compound; system; theory; AlF height at 592.42 fs relative to its initial position [Å]; AlF height at 621.84 fs relative to its initial position [Å]
F-modified Al(110) (8.9 F nm⁻² added to the bare surface); recoil ejection of AlF from the surface, recoil of 6.032 eV along the outward normal given to the entire AlF group with the ligands it shares with neighbours, 7 Al–Al and 1 F–Al surface bonds, Al 4.31 Å beneath the top atom, cell area 0.90 nm², 0 K, one trajectory; r2SCAN molecular dynamics; 6.53; 7.01